Computed values

DFT (PBEsol) predicts that LaTaN2O [Ima2] has an electron band mass of 0.38 mₑ.